DFT results

- aqueous Si(SiH3)2(OH)-H, before any attack on the bond shown by the dash: B3LYP-D4/C-PCM Si–H distance to the leaving group 1.486 angstrom
- the third transition state in the aqueous cleavage of the Si-H bond of Si(NH2)3-H (a cluster model of hydrogen-rich nitride or polysilazane) by OH⁻, 3 further explicit waters, etchant at 1 mol/L, associative path; at this point: H transfer: B3LYP-D4/C-PCM Si–H distance to the leaving group 3.388 angstrom, imaginary frequency (absolute value) 1256 1/cm
- protolytic elimination of H₂ from SiH₂Cl₂ + CH₃CH(CH₃)OH to form SiHCl₂OCH(CH₃)₂ in the gas phase: ωB97X-D3(BJ) internuclear separation of the reacting Si–H bond in the first reactant 1.47 angstrom, Mayer bond order of the reacting Si-H bond in the first reactant 0.94, Si Hirshfeld charge (first reactant) 0.35 e, bond distance d(H–O) (reactant 2, reacting bond) 0.96 angstrom, Mayer bond order in reactant 2 of the H–O bond involved in the reaction 0.98
- second transition state in the aqueous oxidation of the Si-H bond of Si(NH2)3-H (a cluster model of hydrogen-rich nitride or polysilazane) by H2O2, 3 further explicit waters, etchant at 1 mol/L, multistep oxidation; at this point: H transfer: B3LYP-D4/C-PCM Si–H distance to the leaving group 1.486 angstrom, imaginary frequency (absolute value) 921 1/cm
- the first transition state in the aqueous oxidation of the Si-H bond of SiH(GeH3)2-H (a cluster model of SiGe) by H2O2, 3 further explicit waters, etchant at 1 mol/L, multistep oxidation; at this point: Si-O forms and 2 H transfers: B3LYP-D4/C-PCM Si–H distance to the leaving group 1.492 angstrom, imaginary frequency (absolute value) 501 1/cm, forming Si–O bond distance 1.950 angstrom, ∠(incoming group···central atom–leaving group) 88 °
- second intermediate in the aqueous cleavage of the Si-H bond of Si(OSiH3)(SiH3)(OH)-H (a cluster model of silicon with oxygen) by OH⁻, 3 further explicit waters, etchant at 1 mol/L, associative path; at this point: with the bond broken and a new group on the center: B3LYP-D4/C-PCM Si–H distance to the leaving group 3.476 angstrom
- gaseous SiH3Br: PBE0-D3(BJ) R(Si-H), central atom-ligand 1.480 angstrom, R(Si-Br), central atom-ligand 2.217 angstrom, intrinsic atomic orbital partial charge on the central silicon 0.62 e, QTAIM atomic charge q(Si) at the central atom 2.69 e
- second transition state in the aqueous oxidation of the Si-H bond of Si(OH)-H on an edge of a ten-atom cage cut from silicon and capped with H, as on a (100) face (a cluster model of silicon) by H2O2, 3 further explicit waters, etchant at 1 mol/L, multistep oxidation; at this point: H-O forms, Si-H breaks, O-O breaks and H transfer: B3LYP-D4/C-PCM Si–H distance to the leaving group 1.603 angstrom, imaginary frequency (absolute value) 564 1/cm
- gaseous SiHMe(OEt)2: PBE0-D3(BJ) R(Si-H), central atom-ligand 1.483 angstrom, R(Si-C), central atom-ligand 1.854 angstrom, R(Si-O), central atom-ligand 1.643 angstrom, intrinsic atomic orbital partial charge on the central silicon 1.40 e, QTAIM atomic charge q(Si) at the central atom 3.04 e
- first transition state in the aqueous cleavage of the Si-H bond of SiH(GeH3)2-H (a cluster model of SiGe) by F⁻, 3 further explicit waters, etchant at 1 mol/L, associative path; at this point: Si-F forms: B3LYP-D4/C-PCM Si–H distance to the leaving group 1.484 angstrom, imaginary frequency (absolute value) 92 1/cm, forming Si–F bond distance 2.126 angstrom, ∠(incoming group···central atom–leaving group) 82 °
- the intermediate in the aqueous cleavage of the Si-H bond of Si-H on the dimer of a nine-atom cage cut from Si(100) and capped with H (a cluster model of silicon) by HF2⁻, 3 further explicit waters, etchant at 1 mol/L, associative path; at this point: adduct: B3LYP-D4/C-PCM Si–H distance to the leaving group 1.498 angstrom, silicon–fluorine distance in the new bond 1.921 angstrom, angle between the newly bound group and the leaving group at the reaction center 86 °
- the gas-phase ligand exchange SiCl(CH3)3 + BH3 → SiH(CH3)3 + BH2Cl: ωB97X-D3(BJ) Si-H distance (new bond, first product) 1.49 angstrom, Mayer bond order between the newly bonded Si and H atoms in the first product 0.94, Hirshfeld charge of Si in the first product 0.36 e
- intermediate in the aqueous cleavage of the Si-H bond of Si(GeH3)2(SiH3)-H (a cluster model of SiGe) by HF2⁻, 3 further explicit waters, etchant at 1 mol/L, associative path; at this point: adduct: B3LYP-D4/C-PCM Si–H distance to the leaving group 1.489 angstrom, silicon–fluorine distance in the new bond 1.862 angstrom, angle between the newly bound group and the leaving group at the reaction center 88 °
- gaseous SiH(vinyl)⁺, doublet, cation of: hydrido(vinyl)silicon: ωB97X-D3(BJ) r(Si-H) (center to ligand) 1.488 angstrom, r(Si-C) (center to ligand) 1.792 angstrom, C-Si-H bond angle 121 °
- gaseous SiH2(NCMe), name: (acetonitrile)dihydridosilicon: ωB97X-D3(BJ) r(Si-H) (center to ligand) 1.517 angstrom, r(Si-N) 1.941 angstrom, H–Si–H angle 95 °, H-Si-N bond angle 89 °
- first transition state in the aqueous cleavage of the Si-H bond of Si(OH)3-H by OH⁻, 3 further explicit waters, etchant at 1 mol/L, associative path; at this point: Si-O forms: B3LYP-D4/C-PCM Si–H distance to the leaving group 1.469 angstrom, imaginary frequency (absolute value) 136 1/cm, forming Si–O bond distance 2.504 angstrom, ∠(incoming group···central atom–leaving group) 76 °
- gas-phase insertion TS for SiHCl₃ + SiF₂ → SiHF₂SiCl₃, singlet pathway: ωB97X-D3(BJ) d(Si–H) of the breaking bond 1.66 angstrom, Mayer bond order of the breaking Si–H bond 0.51, length of the forming Si–Si bond 2.32 angstrom, Mayer bond order of the forming Si-Si bond 0.90, forming Si–H bond length 1.86 angstrom, BO_Mayer(Si–H) of the forming bond 0.42
- the gas-phase ligand exchange Si(CH3)3(N(CH3)2) + BH3 → SiH(CH3)2(N(CH3)2) + BH2CH3: ωB97X-D3(BJ) Si-H distance (new bond, first product) 1.49 angstrom, Mayer bond order between the newly bonded Si and H atoms in the first product 0.94, Hirshfeld charge of Si in the first product 0.39 e, new B–C bond length in the second product 1.56 angstrom, MBO(B–C) for the new bond in the second product 1.16, B Hirshfeld charge (product 2) 0.18 e
- the intermediate in the aqueous oxidation of the Si-H bond of Si(OH)2F-H by HO2⁻, 3 further explicit waters, etchant at 1 mol/L, multistep oxidation; at this point: adduct: B3LYP-D4/C-PCM Si–H distance to the leaving group 1.491 angstrom
- intermediate of the gas-phase oxidative addition Ru(acac)2(CO) + SiH4 → RuH(SiH3)(acac)2(CO), singlet, with both the old and the new bonds; acac: acetylacetonate: ωB97X-D3(BJ) Si–H distance (bond broken in the reaction) 1.63 angstrom, MBO(Si–H) for the bond broken during the reaction 0.53, Ru–Si distance (bond formed in the reaction) 2.50 angstrom, Ru-Si MBO (bond formed on reaction) 0.57, Ru–H distance (bond formed in the reaction) 1.65 angstrom, Ru-H MBO (bond formed on reaction) 0.45
- the second intermediate in the aqueous cleavage of the Si-H bond of SiHF2-H by HF2⁻, 3 further explicit waters, etchant at 1 mol/L, associative path; at this point: adduct: B3LYP-D4/C-PCM Si–H distance to the leaving group 1.514 angstrom
- gas-phase reaction between SiH₂Cl₂ and CF₃ yielding SiHCl₂ and CHF₃ by abstraction: ωB97X-D3(BJ) internuclear separation of the reacting Si–H bond in the first reactant 1.47 angstrom, Mayer bond order of the reacting Si-H bond in the first reactant 0.94, Si Hirshfeld charge (first reactant) 0.35 e
- the gas-phase addition MoO2(acac)2 + SiH4 → MoH(O)(SiH3O)(acac)2, acac: acetylacetonate: ωB97X-D3(BJ) silicon–hydrogen distance across the broken bond in the product 4.30 angstrom, product Mayer bond order for the broken silicon–hydrogen bond 0.00, r(Mo–H) for the bond formed in the product 1.64 angstrom, MBO of the newly formed Mo–H bond in the product 0.95, r(Si–O) for the bond formed in the product 1.63 angstrom, MBO of the newly formed Si–O bond in the product 1.12
- first transition state in the aqueous cleavage of the Si-H bond of Si(GeH3)(SiH3)(OH)-H (a cluster model of SiGe) by HF, 3 further explicit waters, etchant at 1 mol/L, associative path; at this point: Si-F forms and 2 H transfers: B3LYP-D4/C-PCM Si–H distance to the leaving group 1.480 angstrom, imaginary frequency (absolute value) 469 1/cm, forming Si–F bond distance 2.054 angstrom, ∠(incoming group···central atom–leaving group) 81 °